compound; method; calculated energy band gap [eV]
orthorhombic perovskite CdHfO₃; DD-r²SCANH with spin-orbit coupling; 4.87